## [VO(O₂)(H₂O)₄]+ in water, distorted pentagonal bipyramidal, singlet, ligand bound by 2 O; ligand, in any protonation state: peroxide
ωB97M-V/SMD//B3LYP-D4 with no outer waters results
HOMO eigenvalue: -9.729 eV
energy of the lowest unoccupied molecular orbital (which may be diffuse): -0.310 eV
continuum solvation free energy ΔG_solv: -409.8 kJ/mol
dipole moment about the center of mass: 15.01 D

## aqueous-phase [Ni(C₂H₃O₂)(OH)(H₂O)₄], octahedral, triplet, ligand bound by 1 carboxyl O; ligand, in any protonation state: acetate
ωB97M-V/SMD//B3LYP-D4 with no outer waters results
HOMO eigenvalue: -9.355 eV
energy of the lowest unoccupied molecular orbital (which may be diffuse): 0.626 eV
continuum solvation free energy ΔG_solv: -154.2 kJ/mol
dipole magnitude: 4.06 D

## aqueous [MoO₃(C₂H₃O₂)₂(H₂O)]²⁻ ion, distorted octahedral, singlet, ligand bound by 2 carboxyl O; ligand, in any protonation state: acetate
ωB97M-V/SMD//B3LYP-D4 with no outer waters results
HOMO eigenvalue: -9.834 eV
energy of the lowest unoccupied molecular orbital (which may be diffuse): 0.893 eV
continuum solvation free energy ΔG_solv: -827.2 kJ/mol
dipole moment about the center of mass: 9.90 D

## aqueous [SbF3(OH)3]⁻, octahedral, singlet
ωB97M-V/SMD//B3LYP-D4 with no outer waters results
HOMO eigenvalue: -11.370 eV
energy of the lowest unoccupied molecular orbital (which may be diffuse): 0.201 eV
continuum solvation free energy ΔG_solv: -271.0 kJ/mol
dipole moment about the center of mass: 5.93 D

## C₇H₅O₂(1−) (solvent: water), singlet; ligand, in any protonation state: benzoate
ωB97M-V/SMD//B3LYP-D4 with no outer waters results
HOMO eigenvalue: -9.283 eV
energy of the lowest unoccupied molecular orbital (which may be diffuse): 1.095 eV
continuum solvation free energy ΔG_solv: -278.7 kJ/mol
dipole moment about the center of mass: 13.44 D

## aqueous-phase [CrO₂(H₃SiO₄)(OH)], tetrahedral, singlet, ligand bound by 1 O, protonated at O ×3; ligand, in any protonation state: silicate
ωB97M-V/SMD//B3LYP-D4 with no outer waters results
HOMO eigenvalue: -11.612 eV
energy of the lowest unoccupied molecular orbital (which may be diffuse): -1.641 eV
continuum solvation free energy ΔG_solv: -87.7 kJ/mol
dipole magnitude: 7.19 D

## [MoF₃(OH)(H₂O)₂]- in aqueous media, octahedral quartet, three unpaired electrons
ωB97M-V/SMD//B3LYP-D4 with no outer waters results
HOMO eigenvalue: -7.109 eV
energy of the lowest unoccupied molecular orbital (which may be diffuse): 0.706 eV
continuum solvation free energy ΔG_solv: -430.2 kJ/mol
dipole moment about the center of mass: 15.82 D

## aqueous [B(C6H4O2)(OH)2]⁻, tetrahedral, singlet, ligand bound by 2 phenolic O; ligand, in any protonation state: catecholate
ωB97M-V/SMD//B3LYP-D4 with no outer waters results
HOMO eigenvalue: -7.677 eV
energy of the lowest unoccupied molecular orbital (which may be diffuse): 0.844 eV
continuum solvation free energy ΔG_solv: -255.1 kJ/mol
dipole moment about the center of mass: 6.73 D

## aqueous C4H3O5³⁻, singlet; ligand, in any protonation state: L-malate
ωB97M-V/SMD//B3LYP-D4 with no outer waters results
HOMO eigenvalue: -7.855 eV
energy of the lowest unoccupied molecular orbital (which may be diffuse): 1.243 eV
continuum solvation free energy ΔG_solv: -1872.7 kJ/mol
dipole moment about the center of mass: 4.32 D

## [Cu(C₂H₄N₄)(OH)(H₂O)₃]+ in water, square pyramidal, doublet, ligand bound by 1 ring N, protonated at ring N; ligand, in any protonation state: 3-amino-1,2,4-triazole
ωB97M-V/SMD//B3LYP-D4 with no outer waters results
HOMO eigenvalue: -8.947 eV
energy of the lowest unoccupied molecular orbital (which may be diffuse): -0.278 eV
continuum solvation free energy ΔG_solv: -290.0 kJ/mol
dipole moment about the center of mass: 4.81 D

## aqueous-phase [GeF₄(H₂O)₂], octahedral structure, 2S + 1 = 1
ωB97M-V/SMD//B3LYP-D4 with no outer waters results
HOMO eigenvalue: -12.890 eV
energy of the lowest unoccupied molecular orbital (which may be diffuse): 0.447 eV
continuum solvation free energy ΔG_solv: -172.5 kJ/mol
dipole magnitude: 14.25 D

## [Sr(OH)(H₂O)₇]+ in water, distorted square antiprismatic, singlet
ωB97M-V/SMD//B3LYP-D4 with no outer waters results
HOMO eigenvalue: -10.048 eV
energy of the lowest unoccupied molecular orbital (which may be diffuse): 0.330 eV
continuum solvation free energy ΔG_solv: -336.2 kJ/mol
dipole moment about the center of mass: 9.95 D

## aqueous [Ru(C6H4O2)2(H2O)2]⁻, octahedral, doublet, ligand bound by 4 phenolic O; ligand, in any protonation state: catecholate
ωB97M-V/SMD//B3LYP-D4 with no outer waters results
HOMO eigenvalue: -7.004 eV
energy of the lowest unoccupied molecular orbital (which may be diffuse): 0.053 eV
continuum solvation free energy ΔG_solv: -310.7 kJ/mol
dipole moment about the center of mass: 8.19 D

## Ru(C₂H₈N₂)(H₂O)₄³⁺ (aq), octahedral, doublet, ligand bound by 2 amine N; ligand, in any protonation state: ethylenediamine
ωB97M-V/SMD//B3LYP-D4 with no outer waters results
HOMO eigenvalue: -10.530 eV
energy of the lowest unoccupied molecular orbital (which may be diffuse): -1.509 eV
continuum solvation free energy ΔG_solv: -1859.4 kJ/mol
dipole moment about the center of mass: 2.94 D

## In(H₂O)₆³⁺ (aq), octahedral structure, 2S + 1 = 1
ωB97M-V/SMD//B3LYP-D4 with no outer waters results
HOMO eigenvalue: -13.050 eV
energy of the lowest unoccupied molecular orbital (which may be diffuse): -0.287 eV
continuum solvation free energy ΔG_solv: -1974.4 kJ/mol
dipole moment about the center of mass: 6.04 D

## aqueous [MoO2(C2H5O2)(OH)(H2O)], distorted octahedral, singlet, ligand bound by 1 alcohol O and 1 alcohol OH, protonated at coordinated alcohol O; ligand, in any protonation state: ethylene glycol
ωB97M-V/SMD//B3LYP-D4 with no outer waters results
HOMO eigenvalue: -10.444 eV
energy of the lowest unoccupied molecular orbital (which may be diffuse): 0.220 eV
continuum solvation free energy ΔG_solv: -143.6 kJ/mol
dipole magnitude: 14.25 D

## aqueous [Si(C2H4NO2)(OH)4]⁻, trigonal bipyramidal, singlet, ligand bound by 1 amine N; ligand, in any protonation state: glycinate
ωB97M-V/SMD//B3LYP-D4 with no outer waters results
HOMO eigenvalue: -9.844 eV
energy of the lowest unoccupied molecular orbital (which may be diffuse): 0.777 eV
continuum solvation free energy ΔG_solv: -297.3 kJ/mol
dipole moment about the center of mass: 10.86 D

## [TiO(H₃SiO₄)(OH)₂]- in aqueous media, tetrahedral, singlet, ligand bound by 1 O, protonated at O ×3; ligand, in any protonation state: silicate
ωB97M-V/SMD//B3LYP-D4 with no outer waters results
HOMO eigenvalue: -10.604 eV
energy of the lowest unoccupied molecular orbital (which may be diffuse): 0.635 eV
continuum solvation free energy ΔG_solv: -299.6 kJ/mol
dipole moment about the center of mass: 6.72 D

## aqueous [Ta(O₂)(OH)₅]²⁻ ion, distorted pentagonal bipyramidal, singlet, ligand bound by 2 O; ligand, in any protonation state: peroxide
ωB97M-V/SMD//B3LYP-D4 with no outer waters results
HOMO eigenvalue: -8.753 eV
energy of the lowest unoccupied molecular orbital (which may be diffuse): 0.984 eV
continuum solvation free energy ΔG_solv: -923.2 kJ/mol
dipole moment about the center of mass: 6.47 D

## aqueous-phase [NbO(NH₂OH)(OH)₃(H₂O)], distorted octahedral, singlet, ligand bound by 1 O on N, protonated at amine N; ligand, in any protonation state: hydroxylamine
ωB97M-V/SMD//B3LYP-D4 with no outer waters results
HOMO eigenvalue: -10.550 eV
energy of the lowest unoccupied molecular orbital (which may be diffuse): 0.660 eV
continuum solvation free energy ΔG_solv: -225.2 kJ/mol
dipole magnitude: 17.60 D

## [Co(C₂H₃N₃)(H₂O)₅]²⁺ complex in water, octahedral, quartet, ligand bound by 1 ring N, protonated at ring N; ligand, in any protonation state: 1,2,3-triazole
ωB97M-V/SMD//B3LYP-D4 with no outer waters results
HOMO eigenvalue: -10.374 eV
energy of the lowest unoccupied molecular orbital (which may be diffuse): 0.444 eV
continuum solvation free energy ΔG_solv: -812.7 kJ/mol
dipole moment about the center of mass: 4.47 D

## aqueous [VF5(H2O)]²⁻, octahedral, triplet
ωB97M-V/SMD//B3LYP-D4 with no outer waters results
HOMO eigenvalue: -8.082 eV
energy of the lowest unoccupied molecular orbital (which may be diffuse): 0.923 eV
continuum solvation free energy ΔG_solv: -956.8 kJ/mol
dipole moment about the center of mass: 9.71 D

## aqueous [Ga(NO3)(H2O)5]²⁺, octahedral, singlet, ligand bound by 1 O; ligand, in any protonation state: nitrate
ωB97M-V/SMD//B3LYP-D4 with no outer waters results
HOMO eigenvalue: -11.174 eV
energy of the lowest unoccupied molecular orbital (which may be diffuse): 0.154 eV
continuum solvation free energy ΔG_solv: -1085.5 kJ/mol
dipole moment about the center of mass: 22.65 D

## aqueous [NbF6]⁻, octahedral, singlet
ωB97M-V/SMD//B3LYP-D4 with no outer waters results
HOMO eigenvalue: -13.325 eV
energy of the lowest unoccupied molecular orbital (which may be diffuse): -0.087 eV
continuum solvation free energy ΔG_solv: -189.6 kJ/mol
dipole moment about the center of mass: 0.01 D

## [Ni(HSO₄)(H₂O)₅]+ in water, octahedral, triplet, ligand bound by 1 sulfuryl O, protonated at sulfuryl O; ligand, in any protonation state: sulfate
ωB97M-V/SMD//B3LYP-D4 with no outer waters results
HOMO eigenvalue: -10.680 eV
energy of the lowest unoccupied molecular orbital (which may be diffuse): 0.387 eV
continuum solvation free energy ΔG_solv: -516.2 kJ/mol
dipole moment about the center of mass: 26.17 D

## [RuF₂(H₂O)₄]+ in water, S = 1/2 state in an octahedral environment
ωB97M-V/SMD//B3LYP-D4 with no outer waters results
HOMO eigenvalue: -9.472 eV
energy of the lowest unoccupied molecular orbital (which may be diffuse): -0.651 eV
continuum solvation free energy ΔG_solv: -405.5 kJ/mol
dipole moment about the center of mass: 12.35 D

## aqueous [MoO4]²⁻, tetrahedral, singlet
ωB97M-V/SMD//B3LYP-D4 with no outer waters results
HOMO eigenvalue: -9.638 eV
energy of the lowest unoccupied molecular orbital (which may be diffuse): 1.028 eV
continuum solvation free energy ΔG_solv: -935.3 kJ/mol
dipole moment about the center of mass: 0.01 D

## aqueous [Y(OH)4(H2O)2]⁻, distorted octahedral, singlet
ωB97M-V/SMD//B3LYP-D4 with no outer waters results
HOMO eigenvalue: -9.940 eV
energy of the lowest unoccupied molecular orbital (which may be diffuse): 0.630 eV
continuum solvation free energy ΔG_solv: -344.5 kJ/mol
dipole moment about the center of mass: 11.36 D

## [Au(HSO₄)(OH)(H₂O)₂]+ in water, square planar, singlet, ligand bound by 1 sulfuryl O, protonated at sulfuryl O; ligand, in any protonation state: sulfate
ωB97M-V/SMD//B3LYP-D4 with no outer waters results
HOMO eigenvalue: -11.469 eV
energy of the lowest unoccupied molecular orbital (which may be diffuse): -2.203 eV
continuum solvation free energy ΔG_solv: -489.7 kJ/mol
dipole moment about the center of mass: 22.73 D

## [Ga(C₅H₇O₂)(H₂O)₄]²⁺ complex in water, octahedral, singlet, ligand bound by 2 carbonyl O; ligand, in any protonation state: acetylacetonate
ωB97M-V/SMD//B3LYP-D4 with no outer waters results
HOMO eigenvalue: -9.425 eV
energy of the lowest unoccupied molecular orbital (which may be diffuse): 0.196 eV
continuum solvation free energy ΔG_solv: -865.9 kJ/mol
dipole moment about the center of mass: 9.59 D

## [Ni(NH₂OH)₂(H₂O)₄]²⁺ complex in water, octahedral, triplet, ligand bound by 2 amine N, protonated at O on N ×2; ligand, in any protonation state: hydroxylamine
ωB97M-V/SMD//B3LYP-D4 with no outer waters results
HOMO eigenvalue: -10.316 eV
energy of the lowest unoccupied molecular orbital (which may be diffuse): 0.504 eV
continuum solvation free energy ΔG_solv: -853.2 kJ/mol
dipole moment about the center of mass: 3.80 D

## aqueous-phase [Zn(C₃H₂O₄)(H₂O)₄], octahedral, singlet, ligand bound by 2 carboxyl O; ligand, in any protonation state: malonate
ωB97M-V/SMD//B3LYP-D4 with no outer waters results
HOMO eigenvalue: -9.762 eV
energy of the lowest unoccupied molecular orbital (which may be diffuse): 0.474 eV
continuum solvation free energy ΔG_solv: -287.4 kJ/mol
dipole magnitude: 21.01 D